Calculated properties

Calculations on a neutral S vacancy (V$_{S}$) in TaSnS$_2$ in P6$_3$/mmc (32-atom simulation cell, with respect to the elemental phases) with DFT-PBEsol yield a defect formation energy of 3.54 eV.

With DFT-PBEsol, we obtain for a neutral S vacancy (site 3 of 3) in Cd2Zn2S3Se in Pm (32-atom cell, from the pure elements) a defect formation energy of 2.16 eV.

Calculations on a neutral Sn vacancy (V$_{Sn}$) (next to 4 Sn) in Sn$_3$Ge$_5$ in P3m1 (tin-rich, 32 atoms/cell) with DFT-PBEsol (remark: doubtful: it includes the strain energy of another functional's geometry) yield a defect formation energy of 0.94 eV.

With DFT-PBE, we obtain for a neutral O vacancy (V$_{O}$) (site 2 of 3) in LaYAl$_2$O$_6$ in Imm2 (60-atom simulation cell, with respect to the elemental phases) a defect formation energy of 6.17 eV.

With DFT-PBE, we obtain for a neutral Si vacancy (V$_{Si}$) (site 2 of 3) in Sn$_2$GeSi$_3$N$_8$ in Pm (28-atom simulation cell, with respect to the elemental phases) a defect formation energy of 10.69 eV.

With DFT (r2SCAN), we obtain for a neutral Sn vacancy in SnGeSi4 in P21 (24-atom cell, from the pure elements) a defect formation energy of 3.49 eV.

With optB88-vdW, we obtain for the neutral H interstitial (H$_{i}$) in GaB$_2$As$_3$ in P3m1 (24-atom simulation cell, with respect to the elemental phases) (remark: doubtful: it includes the strain energy of another functional's geometry) a defect formation energy of 1.35 eV.

With DFT-PBEsol, we obtain for a neutral C vacancy (V$_{C}$) in HfZrCN in R3m (28-atom simulation cell, with respect to the elemental phases) a defect formation energy of 1.69 eV.

Calculations on a neutral Sr vacancy (V$_{Sr}$) in SrCu$_5$ in P6/mmm (Sr-rich chemical potentials, 36 atoms per supercell, biaxial ε$_∥$ = +3% in (0001)) with MACE-MPA-0 (machine-learned potential) yield a defect formation energy of 2.44 eV.

With DFT (r2SCAN), we obtain for neutral antisite P on the Se sublattice (P$_{Se}$) (4-fold site) in NaPSe$_2$ in C2/m (32-atom simulation cell, with respect to the elemental phases) a defect formation energy of 1.01 eV.

Calculations on the neutral O interstitial (O$_{i}$) in ZrMoSe$_4$ in P$\bar{6}$m2 (24-atom simulation cell, with respect to the elemental phases) with DFT-PBE (remark: doubtful: it includes the strain energy of another functional's geometry) yield a defect formation energy of -2.27 eV.

Calculations on a neutral Mg vacancy (V$_{Mg}$) in MgAl$_2$SiO$_6$ in P$\bar{3}$m1 (40-atom simulation cell, with respect to the elemental phases) with SevenNet-0+D3(BJ) (machine-learned potential) yield a defect formation energy of 9.00 eV.

Calculations on a neutral Hf vacancy in Hf2ZrSe6 in R-3 (36-atom cell, from the pure elements) with optB86b-vdW (remark: doubtful: it includes the strain energy of another functional's geometry) yield a defect formation energy of 6.79 eV.

Calculations on a neutral Sc vacancy (site 2 of 2) in Sc4InGaN6 in C2/m (24-atom cell, from the pure elements) with revPBE (remark: doubtful: it includes the strain energy of another functional's geometry) yield a defect formation energy of 8.97 eV.

Calculations on the neutral vacancy (V$_{Cu}$) in fcc Cu (27-atom simulation cell, with respect to the elemental phases) with GFN1-xTB (tight binding) yield a defect formation energy of 0.18 eV. Experimentally, Cu (fcc, Fm-3m) has a vacancy formation energy of 1.3 eV.

With PET-OMat-S (machine-learned potential), we obtain for a neutral Al vacancy (V$_{Al}$) (site 2 of 3) in InGa$_2$Al$_3$N$_6$ in Cm (24-atom simulation cell, with respect to the elemental phases) a defect formation energy of 8.91 eV.

With DFT-PBE, we obtain for a neutral Mo vacancy (V$_{Mo}$) in WMoSeTe$_3$ in P3m1 (24-atom simulation cell, with respect to the elemental phases) (remark: doubtful: it includes the strain energy of another functional's geometry) a defect formation energy of 3.50 eV.

With DFT-PBEsol, we obtain for a neutral N vacancy (V$_{N}$) (next to 6 Sc) in YSc$_2$In$_2$N$_5$ in R$\bar{3}$m (30-atom simulation cell, with respect to the elemental phases) a defect formation energy of 4.02 eV.

Calculations on a neutral O vacancy (V$_{O}$) (next to 2 Sn) in Ba$_2$ZrSnO$_6$ in P4/mmm (30-atom simulation cell, with respect to the elemental phases) with SevenNet-0 (machine-learned potential) yield a defect formation energy of 4.28 eV.

Calculations on a neutral Ga vacancy (V$_{Ga}$) (site 1 of 3) in InGa$_5$As$_6$ in Pmm2 (24-atom simulation cell, with respect to the elemental phases) with PBE+D3 (remark: doubtful: it includes the strain energy of another functional's geometry) yield a defect formation energy of 3.06 eV.

Calculations on a neutral Zn vacancy (V$_{Zn}$) in Be$_3$ZnO$_4$ in Amm2 (32-atom simulation cell, with respect to the elemental phases) with PET-OMat-S (machine-learned potential) yield a defect formation energy of 4.24 eV.

Calculations on a neutral Sr vacancy (V$_{Sr}$) in tausonite (SrTiO$_3$) (40-atom simulation cell, with respect to the elemental phases) with r²SCAN+rVV10 (remark: doubtful: it includes the strain energy of another functional's geometry) yield a defect formation energy of 9.89 eV.

With DFT (LDA), we obtain for a neutral Mg interstitial in MgCdSn2O6 in R3 (40-atom cell, from the pure elements) (remark: doubtful: it includes the strain energy of another functional's geometry) a defect formation energy of -0.13 eV.

Calculations on a neutral Hf vacancy (V$_{Hf}$) in SnHfO$_4$ in Cmmm (24-atom simulation cell, with respect to the elemental phases) with DFT-PBEsol yield a defect formation energy of 17.57 eV.

Calculations on a neutral Co vacancy in Fe7Co in I4/mmm (under -2.4% of biaxial strain in the (001) plane, 32-atom cell, Co-rich) with MACE-MPA-0 (machine-learned potential) yield a defect formation energy of 1.88 eV.

With DFT-PBE, we obtain for neutral antisite Ge on the Si sublattice (Ge$_{Si}$) in Mg$_2$GeSiN$_4$ in Pc (32-atom simulation cell, with respect to the elemental phases) a defect formation energy of 2.37 eV.

Calculations on a neutral Sn vacancy (V$_{Sn}$) (site 1 of 2) in ε-AuSn$_2$ (tin-rich, 24 atoms/cell) with MACE-MPA-0 (machine-learned potential) yield a defect formation energy of 0.74 eV.

With DFT-PBE, we obtain for neutral antisite Hf on the W sublattice (Hf$_{W}$) in HfWN$_2$ in P$\bar{6}$m2 (36-atom simulation cell, with respect to the elemental phases) (remark: doubtful) a defect formation energy of -2.89 eV.

With DFT-PBEsol, we obtain for a neutral Sb vacancy (V$_{Sb}$) in zinc-blende GaSb (gallium-rich, 32 atoms/cell) (remark: doubtful) a defect formation energy of 2.43 eV.

With DFT-PBEsol, we obtain for a neutral N vacancy (V$_{N}$) (next to 2 Hf and 4 Ti) in HfTiN in Cmmm (24-atom simulation cell, with respect to the elemental phases) a defect formation energy of 4.54 eV.

With DFT-PBEsol, we obtain for neutral antisite Sb on the Mg sublattice (Sb$_{Mg}$) (10-fold site) in Mg$_4$AlSb in R$\bar{3}$m (24-atom simulation cell, with respect to the elemental phases) (remark: doubtful) a defect formation energy of 0.21 eV.

With SCAN, we obtain for neutral antisite Si on the C sublattice (Si$_{C}$) in SiC in P6$_3$/mmc (silicon-rich, 36 atoms/cell) (remark: doubtful: it includes the strain energy of another functional's geometry) a defect formation energy of 6.01 eV.